Computed values

Q: What does r2SCAN+rVV10 on rev-vdW-DF2 geometries give for an ordered monolayer of the thiol C10H5F17S (R-SH → RS* + ½ H2, R = 1H,1H,2H,2H-perfluorodecyl) on pristine Nb(110) (molecules packed at 3.26 per nm², 1 to a cell) (remark: this kind of calculation missed its lab check; such changes were mostly too negative)?
A: The work function difference (coated minus uncoated) is 0.00 eV.

Task: estimate the HSE06 result for C on O's site next to Ti on Zr's site in monoclinic ZrO2 in P21/c (charge -1, spin 1/2, on the O site with 4 Zr at a mean 2.21 Å, about C1 symmetry, nucleus: Ti with 6 O at 1.91 to 2.42 Å and 1 C at 1.99 Å, part of the defect, 1.99 Å from the atom with the most spin) (remark: not checked against measurements; this charge is never the stable one).
Answer: nuclear quadrupole coupling constant CQ of ⁴⁷Ti -52.1 MHz and quadrupole asymmetry parameter 0.57

Task: estimate the r2SCAN molecular dynamics result for the recoil ejection of SiH from the surface of HBr/Si(100) at a coverage of 0.8 HBr per nm² (starting from the clean p(2×2) buckled-dimer surface) (single trajectory, recoil energy 8.174 eV, whole SiH group kicked along the outward surface normal, 3 Si–Si bonds to the surface, group's Si atom 2.02 Å below the topmost atom, 1.18 nm² cell, 0 K).
Answer: SiH height at 100.93 fs relative to its initial position 3.53 Å, SiH height at 127.48 fs relative to its initial position 4.00 Å, SiH height at 161.19 fs relative to its initial position 4.52 Å, SiH height at 198.42 fs relative to its initial position 5.00 Å and SiH height at 260.73 fs relative to its initial position 5.50 Å

Q: What does PBEsol ΔSCF on r2SCAN+rVV10 geometries give for a surface Zn atom (bonded to 3 O, and to C of the adsorbate; 1.1 Å below the adsorbate-free surface's top heavy atom) beside intact adsorbed CO on hydroxylated wurtzite ZnO(0001), with 5.6 bridging OH per nm² (coverage 0.92 per nm²) (remark: the slab has an unscreened polarization field; the slab's own field lowers the top's lines by roughly 0.2 eV against the substrate's; a bond of the surface opens)?
A: The Zn 2p3/2 binding energy shift relative to the substrate peak is 0.14 eV.

Q: What does HSE06 on r2SCAN geometries give for an In atom (bonded to 6 O; 3.45 Å from the defect) at an O vacancy holding one H (charge +1; as H on metal; the missing O was bonded to 2 In and 1 Ga; nearest metals Ga at 1.9 Å, In at 2.1 Å, In at 2.7 Å, In at 3.3 Å and In at 3.5 Å) in amorphous In-Ga oxide (In:Ga = 2:1) (remark: such values missed their lab check, which had only other elements; a learned potential made the glass)?
A: The ¹¹⁵In NMR quadrupolar coupling parameter C_Q is -232 MHz.

Task: estimate the HSE06 result for the complex formed by Zr at the Hf position and Ca at the Hf position in m-hafnium oxide (charge -1, spin 1/2, about C1 symmetry, nucleus: O with 2 Hf at 2.04 to 2.12 Å, 1 O at 2.13 Å and 1 Ca at 2.36 Å, with the most spin) (remark: this charge is never the stable one).
Answer: PAW-sphere p spin population of the atom 0.523 electrons

Task: estimate the ωB97M-V/SMD//B3LYP-D4 result for the breaking of the Zr-O bond in a cluster model of ZrO2, Zr(OH)3-OZr(OH)3, on reaction with HF in the aqueous phase (1 additional explicit water molecule(s), 1 M etchant, pathway starting with coordination of the new group to the metal) (remark: this method missed its lab check; rough, as its top isn't a saddle; the metal has fewer neighbors than in many solids, so may react far more easily than its film; the metal may hold too few waters; ωB97M-V's barriers on metals are below measured ones; forms with a further bridge, which can be much lower, were left out).
Answer: gas-phase ΔEel part of the activation Gibbs energy at 25 °C 43.3 kJ/mol, implicit-solvent correction to the activation free energy at 25 °C 23.0 kJ/mol, zero-point component ΔE_ZPE of the Gibbs activation energy at 25 °C -7.0 kJ/mol, thermal enthalpy correction to ΔG‡ (excluding ZPE) at 25 °C -0.5 kJ/mol and entropy term (-TΔS) of the free energy barrier at 25 °C -2.3 kJ/mol

Task: estimate the DD-PBE0 on HSE06 geometries result for Sc at the Ge position in rutile germanium dioxide in No. 136 (charge 0, spin 1/2, about Cs symmetry, nucleus: Ge with 6 O at 1.88 to 1.91 Å, 4.32 Å from the atom with the most spin, mean of 2 alike).
Answer: nuclear quadrupole coupling constant CQ of ⁷³Ge 16.2 MHz and net spin within the atom's Voronoi cell 0.000 electrons

Q: What does LAK with a full core hole on r2SCAN geometries give for an O atom (neighbours Ga at 1.86 Å (which has 4 O), In at 2.16 Å (5 O), In at 2.46 Å (6 O); 2.06 Å from the defect) at an O vacancy (charge +2; the missing O was bonded to 2 In and 1 Ga; nearest metals Ga at 2.1 Å, In at 2.4 Å, In at 2.4 Å, In at 3.5 Å and Ga at 3.7 Å) in amorphous In-Ga-Zn oxide (In:Ga:Zn = 3:2:1) (1 eV broadening, energy scale calibrated to ZnO's measured peak) (remark: such values missed their lab check; a learned potential made the glass)?
A: The rising-edge energy at 0.25 Mb in the O K-edge absorption spectrum is 531.10 eV, the centroid energy of the O K-edge absorption spectrum between 528 and 548 eV is 538.24 eV, the O K-edge XANES peak energy (peak 1 of 2) is 533.3 eV and the hν at the 2nd of 2 O K-edge absorption maxima is 543.0 eV.

Q: What does r2SCAN+rVV10 give for a surface Mo atom (bonded to H and 10 Mo, and to C of the adsorbate; 0.1 Å above the adsorbate-free surface's top heavy atom) beside intact adsorbed Ta(NtBu)(NEt2)3 on pristine Mo(110) (0.65 nm⁻² coverage)?
A: The internuclear distance of the molybdenum-hydrogen bond is 2.09 Å, the minimum Mo–Mo bond length is 2.69 Å, the maximum Mo–Mo bond length is 3.16 Å and the Mo–C(ads) bond length is 2.58 Å.

Task: estimate the r2SCAN+rVV10 result for interstitial H near the interface of amorphous Al2O3 on SnO(001) (in SnO, 0.0 Å from interface 1, +1 charge state attached to 1 O, -1 charge state attached to 1 Sn) (remark: one site in one model; one charge is only metastable; includes a wider rearrangement of the stack; the same calculation in HSE06 missed its lab check).
Answer: E(+1/-1) − EV, with EV of SnO 0.23 eV

Task: estimate the HSE06 ΔSCF on r2SCAN+rVV10 geometries result for a surface Ti atom (bonded to 5 O, and to O of the adsorbate; 1.6 Å below the adsorbate-free surface's top heavy atom) beside intact adsorbed O3 on hydroxylated anatase TiO2(001), with 4.7 terminal OH per nm² (coverage 0.78 per nm²) (remark: the real surface's full reconstruction is left out; its calibration, in a metal, may not carry over; less sure for a transition metal in a compound).
Answer: EB(Ti 2p3/2) (adsorbate-free surface E_vac = 0, calibrated to one experimental line) 463.76 eV

Q: What does transition-state theory on HSE06-D3(BJ)//r2SCAN+rVV10 give for the reaction (O)2Al(OiPr)* + H2O → (O)2Al(OH)* + iPrOH (co-reactant's ligand exchange; following O-H* + AlMe2(OiPr) → O-AlMe(OiPr)* + CH4 and then O-H* + O-AlMe(OiPr)* → (O)2Al(OiPr)* + CH4; the grafted Al is bonded to two O, one OH and one Si of the surface) on amorphous SiO2 surface with 4.1 OH groups per square nanometer (1.45 nm² surface cell) (remark: r2SCAN+rVV10 missed its lab check on barriers; one patch of a glass that a learned potential made; the products lie above the transition state)?
A: The log10 surface reaction rate constant (s⁻¹, from the adsorbed state, 100 °C) is 8.3, the log10 surface reaction rate constant (s⁻¹, from the adsorbed state, 200 °C) is 9.1, the log10 surface reaction rate constant (s⁻¹, from the adsorbed state, 300 °C) is 9.6 and the log10 surface reaction rate constant (s⁻¹, from the adsorbed state, 400 °C) is 10.0.

Q: What does r²SCAN give for the complex formed by a N vacancy and Zn at the Al position in aluminum nitride (μ_tot(q = +2) = 0 μB, μ_tot(q = +1) = 1 μB)?
A: The ΔQ (+2/+1) is 2.98 amu^½ Å and the maximum displacement of any atom between the q = +2 and q = +1 geometries is 0.35 Å.

Task: estimate the r²SCAN result for ZnO (wurtzite), Na content 8.33% and B content 8.33% of cation sites (cell and ions relaxed to zero stress, one Zn40Na4B4O48 SQS cell, single ferroelectric domain) (remark: not checked against measurements).
Answer: elastic constant C11 169 GPa, elastic constant C12 99 GPa, elastic constant C13 91 GPa, elastic constant C33 177 GPa and elastic constant C44 36 GPa

Q: What does r2SCAN ΔSCF on r2SCAN+rVV10 geometries give for a Cl atom (bonded to Ta, and to W of the surface; one of 2 alike) of intact adsorbed TaCl5 on bare W(110) (coverage 0.88 per nm²) (remark: not checked against measurements; partly dissociated, with a bond stretched by over 18%; at best metastable, as a reacted form is lower)?
A: The ΔEB(Cl 2p3/2) + Φ(adsorbate-free surface), relative to the average over 5 Cl bonded to Ta in gaseous TaCl5 is -1.83 eV, the initial-state part of the Cl 2p3/2 shift (relative to Cl bonded to Ta in gaseous TaCl5, a mean over 5 such atoms, after adding the adsorbate-free surface's work function) is 0.53 eV and the final-state (screening) part of the Cl 2p3/2 shift (relative to Cl bonded to Ta in gaseous TaCl5, a mean over 5 such atoms, after adding the adsorbate-free surface's work function) is -2.36 eV.

Task: estimate the r²SCAN result for Li-Al codoped zincblende ZnO with 8.33% and 8.33% of the cations replaced, respectively (no applied stress, one SQS realization with cell contents Zn40Li4Al4O48) (remark: the same calculation in HSE06 missed its lab check).
Answer: calculated band gap Eg (counting any defect levels) 1.40 eV

Q: What does optB88-vdW//rev-vdW-DF2 give for the reaction H2* + Cl* → HCl* + H* on Al-terminated NiAl(100) (remark: the same calculation in rev-vdW-DF2 missed its lab check; only an estimate, as no saddle converged; a reactant or product has no intact minimum)?
A: The ΔE‡ from the separately adsorbed reactants is 1.57 eV.

Q: What does r²SCAN give for an O atom (neighbours Ga at 1.89 Å (which has 4 O), Ga at 1.92 Å (4 O), Ga at 1.96 Å (4 O); H at 2.20 Å; 1.86 Å from the defect) at an O vacancy holding one H (charge +1; as H on metal; the missing O was bonded to 3 Ga; nearest metals Ga at 1.8 Å, Ga at 1.9 Å, Ga at 2.2 Å, Ga at 3.6 Å and Ga at 3.8 Å) in amorphous In-Ga-O with In:Ga = 1:5 (remark: such values missed their lab check; a learned potential made the glass)?
A: The ¹⁷O QCC (C_Q) is 5.87 MHz and the η (EFG) is 0.21.

Q: What does r²SCAN give for an O atom (bonded to 2 Ga and 1 Zn; 3.83 Å from the defect) at interstitial H (charge -1; as a hydroxyl; nearest metals Ga at 2.4 Å, Ga at 2.6 Å, Ga at 2.9 Å, Zn at 3.0 Å and Ga at 3.1 Å) in amorphous Ga-Zn-O with Ga:Zn = 2:1 (remark: not checked against measurements; a learned potential made the glass; metals trap two of the electrons; without the cell's charged background, about 0.2 eV higher per unit of positive charge; with the core hole its sign may differ)?
A: The O 1s XPS binding energy shift (initial-state approximation) referenced to the mean of all O sites in the defect-free film is 0.56 eV and the O 1s binding energy shift in the initial-state approximation, relative to the same atom without the defect is 0.04 eV.

Q: What does PBEsol (partly with r2SCAN force constants) + T-matrix and Boltzmann transport give for Ge at the Te position in zinc telluride (q = -2, n_def = 1 × 10²⁰ cm⁻³, no scattering by free carriers) (remark: the same calculation in r2SCAN missed its lab check on dopants that give free carriers; the defect's scattering is probably a little low; the change in the bonds probably reaches beyond the atoms calculated)?
A: The mode-averaged phonon-defect scattering rate at ν = 0.5 THz is 0.056 ns⁻¹, the mode-averaged phonon-defect scattering rate at ν = 1 THz is 2.1 ns⁻¹, the mode-averaged phonon-defect scattering rate at ν = 1.5 THz is 48 ns⁻¹ and the mode-averaged phonon-defect scattering rate at ν = 2 THz is 33 ns⁻¹.

Task: estimate the r2SCAN + defect scattering theory result for the complex formed by a Li vacancy and the C interstitial in cubic lithium aluminide in No. 227 (remark: not checked against measurements; only metastable, as the same atoms are lower as a pair; another form has nearly the same energy).
Answer: residual resistivity increase per at.% of defects, dilute limit 193 μΩ cm per at.%

Q: What does HSE06 on r2SCAN geometries give for a Zn atom (bonded to 4 O; 2.45 Å from the defect) at interstitial H (charge -1; as a hydroxyl; nearest metals Zn at 2.5 Å, Zn at 2.6 Å, Zn at 3.0 Å, Ga at 3.0 Å and Zn at 3.2 Å) in amorphous Ga-Zn-O with Ga:Zn = 1:1 (remark: such values missed their lab check; a learned potential made the glass; metals trap two of the electrons)?
A: The zinc-67 quadrupolar coupling C_Q is -24.7 MHz.

Task: estimate the HSE06 result for Ca at the Al position in cubic Al4Sb3As in No. 215 (ordered alloy).
Answer: minimum Ca–As interatomic distance in charge state 0 2.76 Å and displacement of Ca from the lattice site in charge state 0 0.55 Å